Computed values

| compound | case | functional | remark | result |
|---|---|---|---|---|
| polar orthorhombic ZrO2 (space group Pca2_1) with 6.25% of the cations replaced by Ga and 6.25% by Nb | fully relaxed, single Zr28Ga2Nb2O64 SQS | r²SCAN+rVV10 | - | average Z*_Born(Ga) 3.64 e; average Z*_Born(Zr) 5.38 e; average Z*_Born(Nb) 6.23 e; average Z*_Born(O) -2.66 e |
| wurtzite GaN with Gd on 8.33% of the cation sites | (0001) film at -3% biaxial strain, one quasi-random Ga44Gd4N48 cell | r²SCAN+rVV10 | - | mean BEC of Ga perpendicular to c 2.62 e; mean transverse (Born) effective charge Z*T of Ga for displacement and polarization along c 2.79 e; mean BEC of Gd perpendicular to c 3.25 e; mean transverse (Born) effective charge Z*T of Gd for displacement and polarization along c 3.38 e; mean BEC of N perpendicular to c -2.67 e; mean transverse (Born) effective charge Z*T of N for displacement and polarization along c -2.84 e |
| GaN (wurtzite), Sr content 12.5% and Sn content 12.5% of cation sites | fully relaxed, single Ga36Sr6Sn6N48 SQS | r²SCAN+rVV10 | the gap is narrow, which makes responses unsure | mean BEC of Ga perpendicular to c 2.71 e; mean transverse (Born) effective charge Z*T of Ga for displacement and polarization along c 2.79 e; mean BEC of Sn perpendicular to c 3.27 e; mean transverse (Born) effective charge Z*T of Sn for displacement and polarization along c 3.41 e; mean BEC of Sr perpendicular to c 2.26 e; mean transverse (Born) effective charge Z*T of Sr for displacement and polarization along c 2.27 e |
| GaN (wurtzite), Ca content 33.3% and Ta content 16.7% of cation sites | fully relaxed, single Ga24Ca16Ta8N48 SQS | r²SCAN+rVV10 | - | mean BEC of Ga perpendicular to c 2.78 e; mean transverse (Born) effective charge Z*T of Ga for displacement and polarization along c 2.77 e; mean BEC of Ta perpendicular to c 3.92 e; mean transverse (Born) effective charge Z*T of Ta for displacement and polarization along c 3.87 e; mean BEC of Ca perpendicular to c 2.17 e; mean transverse (Born) effective charge Z*T of Ca for displacement and polarization along c 2.32 e |